formula	symmetry	theory	result
Lu3PbC2	P6_3/mmc, #194	r2SCAN, for its lowest face	specific surface energy 1.03 J/m^2; electron work function 3.96 eV
Ba2Ga2Ti4O13	C2/m, #12	r2SCAN+U	K0 146 GPa